crystal; case; functional; remark; result
MoOCl4(ads) → MoOCl3(ads) + Cl(ads) on Mo(110) at a NH precoverage of 10.7 nm⁻²; surface cell area 1.12 nm²; r2SCAN+rVV10//rev-vdW-DF2; "the same calculation in rev-vdW-DF2 missed its lab check on clean surfaces' barriers; the layer rearranges into a higher form than its reference, and a lower one may exist"; "forward activation barrier from the adsorbed reactant 0.44 eV; transition-state energy relative to the gas-phase reactant -3.60 eV"
the reaction CoO(tmeda)* → Co(tmeda)* + O* on Co(0001); tmeda: tetramethylethylenediamine; rev-vdW-DF2; this method missed its lab check; forward activation barrier from the adsorbed reactant 0.08 eV